[rev-vdW-DF2] 3-atom Ni cluster adsorbed on H-passivated Si(100)-2×1, one H bonded to every dimer atom, most stable structure found, including reactions with the surface (remark: the same calculation in r2SCAN+rVV10 missed its lab check; an atom lies within the surface; it reacts with the surface, and a lower structure may well be missing; the program warned about an electronic state): cohesive energy per atom of the adsorbed cluster, including its bonding to the surface, vs. free atoms (positive = bound) = 4.13 eV
[HSE06+D3(BJ)//r2SCAN+rVV10] Sb4 cluster on defective freestanding 1L-MoS2, with 1 of every 16 top-face S atoms missing, most stable structure located, not reacted with the substrate (remark: the same calculation in r2SCAN+rVV10 missed its lab check): cohesive energy per atom of the adsorbed cluster, including its bonding to the surface, vs. free atoms (positive = bound) = 2.97 eV